First-principles data

According to r²SCAN+D3(BJ)-ATM+SOC, neutral antisite Zn on the Ag sublattice in Ag1 Zn1 Zr4 (P4/mmm) (periodic cell with 24 atoms) has an electronic DOS in a window of about ±0.4 eV centered on the Fermi energy of 0.772 states/eV per atom.

At the r2SCAN level, a neutral Al vacancy (18-fold site) in ZrCrAlC (P-6m2) (32-atom cell) shows an electronic DOS in a window of about ±0.4 eV centered on the Fermi energy of 0.401 states/eV per atom, a spin polarization around the Fermi energy of 12.50 %, a total spin moment ms of the cell of 15.55 μ_B and a maximum site-projected spin moment of 2.155 μ_B.

At the PBEsol level, a neutral Co vacancy (next to 7 Co and 5 Cu) in Co5 Cu3 (Fmm2) (periodic cell with 32 atoms) shows an electronic DOS in a window of about ±0.4 eV centered on the Fermi energy of 1.041 states/eV per atom, a spin polarization around the Fermi energy of -65.61 %, a total spin moment ms of the cell of 30.61 μ_B and a maximum site-projected spin moment of 1.683 μ_B.

At the PBEsol level, a Zr substitutional on Ti in Nb1 Si2 Ti2 (P4/mbm) (1 out of 12) shows an electronic DOS in a window of about ±0.4 eV centered on the Fermi energy of 0.504 states/eV per atom.

According to HSE06, a Ta substitutional on Hf (8-fold site) in Cu1 Hf5 Pb3 (P6_3/mcm) (doped with 5% tantalum) has an electronic DOS in a window of about ±0.4 eV centered on the Fermi energy of 0.587 states/eV per atom.

At the PBEsol level, a neutral Y vacancy (14-fold site) in Al1 Cu2 Y3 (P4/mmm) (periodic cell with 24 atoms) shows an electronic DOS in a window of about ±0.4 eV centered on the Fermi energy of 0.705 states/eV per atom.

At the r2SCAN level, an Y substitutional on In (6-fold site) in In3 Ni2 (P-3m1) (1 out of 18) shows an electronic DOS in a window of about ±0.4 eV centered on the Fermi energy of 0.339 states/eV per atom.

According to r²SCAN+SOC, a neutral Ga vacancy in Ga1 La3 O1 (P4/mmm) (periodic cell with 25 atoms) has an electronic DOS in a window of about ±0.4 eV centered on the Fermi energy of 0.856 states/eV per atom.

At the r2SCAN level, a neutral Fe-on-Ni antisite (next to 4 B, 1 Fe and 10 Ni) in FeNi3B2 (C2) (36-atom cell) shows an electronic DOS in a window of about ±0.4 eV centered on the Fermi energy of 0.566 states/eV per atom, a spin polarization around the Fermi energy of -35.85 %, a total spin moment ms of the cell of 19.82 μ_B and a maximum site-projected spin moment of 2.509 μ_B.

According to LDA, neutral antisite Mo on the Co sublattice in Co3 Mo1 Rh3 Ta1 (P-6m2) (periodic cell with 24 atoms) has an electronic DOS in a window of about ±0.4 eV centered on the Fermi energy of 1.007 states/eV per atom, a total spin moment ms of the cell of 0.065 μ_B and a maximum site-projected spin moment of 0.013 μ_B.

At the r²SCAN+rVV10 level, Hf4FeSi (P4/mcc) shows an electronic DOS in a window of about ±0.4 eV centered on the Fermi energy of 0.936 states/eV per atom.

According to HSEsol, CaZnSi (P63/mmc) (remark: doubtful: the average over energy may be far from the value at the Fermi level itself, and can even change the other way) has an electronic DOS in a window of about ±0.4 eV centered on the Fermi energy of 0.198 states/eV per atom.